- SiCl adsorbed on Mo(111), 1.2 nm² surface supercell: optB88-vdW//rev-vdW-DF2 (remark: at best metastable in rev-vdW-DF2) adlayer formation energy per adsorbate at 9.2 nm⁻², from SiH4(g), HCl(g) and H2(g) -2.39 eV, adlayer formation energy per adsorbate at 11.6 nm⁻², from SiH4(g), HCl(g) and H2(g) -1.96 eV
- an adlayer of SiH on Si-terminated tetragonal MoSi2(112), 1.24 nm² cell: r2SCAN+rVV10//rev-vdW-DF2 (remark: not checked against measurements; may be far too high, as forms that rebuild the surface were set aside) average formation energy per adsorbate with respect to SiH4 and H2 gases, 4.8 adsorbates/nm² -0.32 eV
- layer of W adatoms on the W(110) surface, 1.14 nm² surface supercell: optB88-vdW//rev-vdW-DF2 (remark: not checked against measurements; at best metastable in rev-vdW-DF2; a forced packing, past saturation) integral formation energy per adsorbate at 14.9 nm⁻², W(s) reference 0.29 eV
- adlayer of CH2CHCH2 on the Si-terminated (111) surface of NiSi2, 1.15 nm² surface supercell: rev-vdW-DF2 (remark: not checked against measurements) average formation energy per adsorbate with respect to CH4 and H2 gases, 0.9 adsorbates/nm² 2.26 eV, average formation energy per adsorbate with respect to CH4 and H2 gases, 1.7 adsorbates/nm² 2.32 eV, average formation energy per adsorbate with respect to CH4 and H2 gases, 7.8 adsorbates/nm² 2.90 eV
- an adlayer of atomic O on Ni-terminated δ-Ni2Si(100) (axes b < a < c), 1.05 nm² cell: optB88-vdW//rev-vdW-DF2 (remark: not checked against measurements) integral formation energy per adsorbate at 1.0 nm⁻², referred to gaseous O2 -2.74 eV, integral formation energy per adsorbate at 3.8 nm⁻², referred to gaseous O2 -2.72 eV, integral formation energy per adsorbate at 5.7 nm⁻², referred to gaseous O2 -2.62 eV
- an adlayer of atomic Hf on Hf/N-terminated HfN(100), 1.03 nm² cell: rev-vdW-DF2 (remark: not checked against measurements; lies above a mixture of thinner and denser layers in rev-vdW-DF2; the program warned about an electronic state) integral formation energy per adsorbate at 1.9 nm⁻², Hf(s) reference 1.48 eV, integral formation energy per adsorbate at 3.9 nm⁻², Hf(s) reference 0.92 eV, integral formation energy per adsorbate at 5.8 nm⁻², Hf(s) reference 0.63 eV, integral formation energy per adsorbate at 6.8 nm⁻², Hf(s) reference 0.54 eV, integral formation energy per adsorbate at 7.8 nm⁻², Hf(s) reference 0.36 eV, integral formation energy per adsorbate at 8.8 nm⁻², Hf(s) reference 0.22 eV
- an adlayer of N(CH3)2 on Al/Rh-terminated RhAl(110), 1.01 nm² cell: rev-vdW-DF2 (remark: not checked against measurements; at best metastable in rev-vdW-DF2; a forced packing, past saturation; may be far too high, as forms that rebuild the surface were set aside) adlayer formation energy per adsorbate at 7.9 nm⁻², from CH4(g), NH3(g) and H2(g) 3.15 eV
- an adlayer of CH on Si-terminated Mo5Si3(110), 1.01 nm² cell: rev-vdW-DF2 (remark: not checked against measurements; the surface itself rearranges) average formation energy per adsorbate with respect to CH4 and H2 gases, 13.9 adsorbates/nm² 1.74 eV, average formation energy per adsorbate with respect to CH4 and H2 gases, 14.9 adsorbates/nm² 1.80 eV
- atomic silicon adsorbed as a layer on Ru(10-15), 1.35 nm² surface supercell: RPBE//rev-vdW-DF2 average formation energy per adsorbate with respect to SiH4 and H2 gases, 0.7 adsorbates/nm² -1.95 eV, average formation energy per adsorbate with respect to SiH4 and H2 gases, 3.0 adsorbates/nm² -1.77 eV, average formation energy per adsorbate with respect to SiH4 and H2 gases, 5.9 adsorbates/nm² -1.68 eV, average formation energy per adsorbate with respect to SiH4 and H2 gases, 7.4 adsorbates/nm² -1.56 eV, average formation energy per adsorbate with respect to SiH4 and H2 gases, 8.9 adsorbates/nm² -1.41 eV, average formation energy per adsorbate with respect to SiH4 and H2 gases, 11.8 adsorbates/nm² -1.19 eV
- layer of adsorbed CN on N-terminated ε-TaN(10-11), 1.12 nm² surface supercell: RPBE//rev-vdW-DF2 (remark: not checked against measurements) adlayer formation energy per adsorbate at 10.7 nm⁻², from CH4(g), NH3(g) and H2(g) 2.99 eV
- adlayer of CuCp on Al-terminated θ-CuAl2(001), 1.83 nm² surface supercell: rev-vdW-DF2 (remark: not checked against measurements) E_form per adsorbate (mean, 0.5 nm⁻², reference states Cu(s), CH4(g), H2(g)) 5.33 eV, E_form per adsorbate (mean, 1.6 nm⁻², reference states Cu(s), CH4(g), H2(g)) 5.27 eV, E_form per adsorbate (mean, 2.7 nm⁻², reference states Cu(s), CH4(g), H2(g)) 5.24 eV, E_form per adsorbate (mean, 3.3 nm⁻², reference states Cu(s), CH4(g), H2(g)) 5.41 eV
- layer of F adatoms on the Si-terminated (111) surface of CoSi2, 1.12 nm² surface supercell: RPBE//rev-vdW-DF2 (remark: not checked against measurements; lies above a mixture of thinner and denser layers in rev-vdW-DF2) integral formation energy per adsorbate at 3.6 nm⁻², referred to gaseous F2 -3.61 eV, integral formation energy per adsorbate at 5.4 nm⁻², referred to gaseous F2 -3.65 eV
- adsorbed layer of NH on Si-terminated C54-TiSi2(111), 1.36 nm² surface supercell: RPBE//rev-vdW-DF2 (remark: not checked against measurements; the surface itself rearranges; lies above a mixture of thinner and denser layers in rev-vdW-DF2) average formation energy per adsorbate with respect to NH3 and H2 gases, 8.8 adsorbates/nm² 0.01 eV
- an adlayer of atomic F on Ni/Si-terminated NiSi(111), 1.16 nm² cell: RPBE//rev-vdW-DF2 (remark: not checked against measurements) integral formation energy per adsorbate at 0.9 nm⁻², referred to gaseous F2 -4.23 eV, integral formation energy per adsorbate at 2.6 nm⁻², referred to gaseous F2 -4.23 eV, integral formation energy per adsorbate at 5.2 nm⁻², referred to gaseous F2 -4.00 eV, integral formation energy per adsorbate at 7.8 nm⁻², referred to gaseous F2 -3.80 eV, integral formation energy per adsorbate at 10.4 nm⁻², referred to gaseous F2 -3.61 eV
- an adlayer of SiF on Si-terminated ZrSi2(021) (axes c < a < b), 0.92 nm² cell: optB88-vdW//rev-vdW-DF2 (remark: not checked against measurements) adlayer formation energy per adsorbate at 1.1 nm⁻², from HF(g), SiH4(g) and H2(g) -1.85 eV, adlayer formation energy per adsorbate at 4.4 nm⁻², from HF(g), SiH4(g) and H2(g) -1.47 eV, adlayer formation energy per adsorbate at 6.6 nm⁻², from HF(g), SiH4(g) and H2(g) -1.37 eV, adlayer formation energy per adsorbate at 8.7 nm⁻², from HF(g), SiH4(g) and H2(g) -1.35 eV, adlayer formation energy per adsorbate at 10.9 nm⁻², from HF(g), SiH4(g) and H2(g) -1.30 eV, adlayer formation energy per adsorbate at 14.2 nm⁻², from HF(g), SiH4(g) and H2(g) -0.97 eV
- NH2 adlayer on the Si-terminated PtSi(011) surface (axes b < a < c), 1.58 nm² surface supercell: optB88-vdW//rev-vdW-DF2 (remark: not checked against measurements; the surface itself rearranges) average formation energy per adsorbate with respect to NH3 and H2 gases, 10.1 adsorbates/nm² -0.71 eV
- adlayer of ScCp on Sc/Si-terminated ScSi(010) (axes c < a < b), 1.16 nm² surface supercell: RPBE//rev-vdW-DF2 (remark: not checked against measurements) E_form per adsorbate (mean, 0.9 nm⁻², reference states Sc(s), CH4(g), H2(g)) 5.86 eV, E_form per adsorbate (mean, 3.4 nm⁻², reference states Sc(s), CH4(g), H2(g)) 5.45 eV, E_form per adsorbate (mean, 4.3 nm⁻², reference states Sc(s), CH4(g), H2(g)) 5.66 eV
- an adlayer of SiH on Si-terminated HfSi(210) (axes b < c < a), 1.07 nm² cell: r2SCAN+rVV10//rev-vdW-DF2 (remark: not checked against measurements) average formation energy per adsorbate with respect to SiH4 and H2 gases, 0.9 adsorbates/nm² -0.10 eV, average formation energy per adsorbate with respect to SiH4 and H2 gases, 3.7 adsorbates/nm² -0.44 eV, average formation energy per adsorbate with respect to SiH4 and H2 gases, 7.5 adsorbates/nm² -0.42 eV, average formation energy per adsorbate with respect to SiH4 and H2 gases, 9.4 adsorbates/nm² -0.39 eV, average formation energy per adsorbate with respect to SiH4 and H2 gases, 11.2 adsorbates/nm² -0.34 eV, average formation energy per adsorbate with respect to SiH4 and H2 gases, 13.1 adsorbates/nm² -0.28 eV
- SiF adlayer on the Si-terminated WSi2(112) surface (tetragonal phase), 1.24 nm² surface supercell: RPBE//rev-vdW-DF2 (remark: not checked against measurements) adlayer formation energy per adsorbate at 0.8 nm⁻², from HF(g), SiH4(g) and H2(g) -0.84 eV, adlayer formation energy per adsorbate at 9.6 nm⁻², from HF(g), SiH4(g) and H2(g) -0.88 eV, adlayer formation energy per adsorbate at 10.5 nm⁻², from HF(g), SiH4(g) and H2(g) -0.77 eV
- layer of O adatoms on the Al-terminated (110) surface of Al3Ta, 1.4 nm² surface supercell: rev-vdW-DF2 (remark: not checked against measurements) integral formation energy per adsorbate at 0.7 nm⁻², referred to gaseous O2 -3.98 eV
- an adlayer of atomic Br on Al-terminated Al3Ti(110), 1.4 nm² cell: r2SCAN+rVV10//rev-vdW-DF2 (remark: not checked against measurements; the surface itself rearranges) integral formation energy per adsorbate at 7.1 nm⁻², referred to gaseous Br2 -2.02 eV
- Ir(111) surface with a layer of adsorbed MeCp ligands, 1.61 nm² surface supercell: rev-vdW-DF2 (remark: not checked against measurements) average formation energy per adsorbate with respect to CH4 and H2 gases, 0.6 adsorbates/nm² 4.04 eV, average formation energy per adsorbate with respect to CH4 and H2 gases, 1.2 adsorbates/nm² 4.15 eV, average formation energy per adsorbate with respect to CH4 and H2 gases, 1.9 adsorbates/nm² 4.23 eV, average formation energy per adsorbate with respect to CH4 and H2 gases, 2.5 adsorbates/nm² 4.32 eV, average formation energy per adsorbate with respect to CH4 and H2 gases, 3.1 adsorbates/nm² 4.93 eV
- adlayer of atomic F on Si-terminated MnP-type RhSi(011) (axes b < a < c), 1.58 nm² surface supercell: RPBE//rev-vdW-DF2 (remark: not checked against measurements; the surface itself rearranges; lies above a mixture of thinner and denser layers in rev-vdW-DF2; may be far too high, as forms that rebuild the surface were set aside) integral formation energy per adsorbate at 10.1 nm⁻², referred to gaseous F2 -3.40 eV
- an adlayer of C2H5 on Al/Sc-terminated Al3Sc(111), 1.16 nm² cell: rev-vdW-DF2 (remark: not checked against measurements) average formation energy per adsorbate with respect to CH4 and H2 gases, 0.9 adsorbates/nm² 0.94 eV, average formation energy per adsorbate with respect to CH4 and H2 gases, 1.7 adsorbates/nm² 0.94 eV, average formation energy per adsorbate with respect to CH4 and H2 gases, 3.4 adsorbates/nm² 0.96 eV, average formation energy per adsorbate with respect to CH4 and H2 gases, 5.2 adsorbates/nm² 1.11 eV, average formation energy per adsorbate with respect to CH4 and H2 gases, 6.0 adsorbates/nm² 1.21 eV, average formation energy per adsorbate with respect to CH4 and H2 gases, 6.9 adsorbates/nm² 1.30 eV
- layer of N adatoms on the Al-terminated (100) surface of NiAl, 1.0 nm² surface supercell: rev-vdW-DF2 (remark: not checked against measurements; lies above a mixture of thinner and denser layers in rev-vdW-DF2) integral formation energy per adsorbate at 6.0 nm⁻², referred to gaseous N2 -1.46 eV, integral formation energy per adsorbate at 8.0 nm⁻², referred to gaseous N2 -1.48 eV, integral formation energy per adsorbate at 10.0 nm⁻², referred to gaseous N2 -1.43 eV
- atomic phosphorus adsorbed as a layer on Pt(111), 1.29 nm² surface supercell: optB88-vdW//rev-vdW-DF2 average formation energy per adsorbate with respect to PH3 and H2 gases, 0.8 adsorbates/nm² -2.27 eV, average formation energy per adsorbate with respect to PH3 and H2 gases, 2.3 adsorbates/nm² -2.15 eV, average formation energy per adsorbate with respect to PH3 and H2 gases, 4.7 adsorbates/nm² -2.03 eV, average formation energy per adsorbate with respect to PH3 and H2 gases, 5.4 adsorbates/nm² -1.91 eV, average formation energy per adsorbate with respect to PH3 and H2 gases, 6.2 adsorbates/nm² -1.78 eV, average formation energy per adsorbate with respect to PH3 and H2 gases, 7.0 adsorbates/nm² -1.65 eV
- P adlayer on the mixed Al/Co-terminated CoAl(110) surface, 0.91 nm² surface supercell: rev-vdW-DF2 (remark: not checked against measurements; lies above a mixture of thinner and denser layers in rev-vdW-DF2) average formation energy per adsorbate with respect to PH3 and H2 gases, 14.3 adsorbates/nm² -0.92 eV
- adsorbed CHC layer on the Si-terminated (210) surface of TiSi (lattice constants b < c < a), 0.97 nm² surface supercell: rev-vdW-DF2 (remark: not checked against measurements; the surface itself rearranges; lies above a mixture of thinner and denser layers in rev-vdW-DF2) average formation energy per adsorbate with respect to CH4 and H2 gases, 5.1 adsorbates/nm² 3.04 eV
- an adlayer of atomic Cl on Mo/N-terminated β-Mo2N(001), 1.08 nm² cell: optB88-vdW//rev-vdW-DF2 (remark: not checked against measurements) integral formation energy per adsorbate at 10.2 nm⁻², referred to gaseous Cl2 -2.23 eV, integral formation energy per adsorbate at 11.1 nm⁻², referred to gaseous Cl2 -2.12 eV
- layer of C adatoms on the Si-terminated (10-12) surface of TaSi2, 1.53 nm² surface supercell: optB88-vdW//rev-vdW-DF2 (remark: not checked against measurements; the surface itself rearranges; lies above a mixture of thinner and denser layers in rev-vdW-DF2) average formation energy per adsorbate with respect to CH4 and H2 gases, 7.9 adsorbates/nm² 2.01 eV, average formation energy per adsorbate with respect to CH4 and H2 gases, 9.8 adsorbates/nm² 2.06 eV
- atomic aluminum adsorbed as a layer on Rh(111), 1.01 nm² surface supercell: r2SCAN+rVV10//rev-vdW-DF2 (remark: not checked against measurements; the slab's lower magnetic state isn't used) integral formation energy per adsorbate at 1.0 nm⁻², Al(s) reference -1.08 eV, integral formation energy per adsorbate at 7.9 nm⁻², Al(s) reference -1.29 eV, integral formation energy per adsorbate at 9.9 nm⁻², Al(s) reference -1.31 eV, integral formation energy per adsorbate at 11.9 nm⁻², Al(s) reference -1.30 eV, integral formation energy per adsorbate at 13.9 nm⁻², Al(s) reference -1.23 eV, integral formation energy per adsorbate at 15.9 nm⁻², Al(s) reference -1.14 eV
- Ti adatom overlayer on N/Ti-terminated TiN(100), 1.07 nm² surface supercell: r2SCAN+rVV10//rev-vdW-DF2 (remark: not checked against measurements; may include the slab's own magnetism; the program warned about an electronic state) integral formation energy per adsorbate at 14.9 nm⁻², Ti(s) reference 0.18 eV